First-principles data

ωB97M-V//ωB97X-D3(BJ) gives the gas-phase ligand exchange VOCl₃ + CH₃CH(CH₃)OH → VO(CH₃CH(CH₃)O)Cl₂ + HCl (remark: this method missed its lab check on transition metals' reaction enthalpies) a reaction enthalpy ΔH_r (298 K) of -30.9 kJ mol⁻¹, a reaction Gibbs free energy (T = 100 °C, p = 1 bar) of -18.6 kJ mol⁻¹, a reaction Gibbs free energy (T = 200 °C, p = 1 bar) of -14.6 kJ mol⁻¹, a reaction Gibbs free energy (T = 300 °C, p = 1 bar) of -10.6 kJ mol⁻¹ and a reaction Gibbs free energy (T = 400 °C, p = 1 bar) of -6.6 kJ mol⁻¹.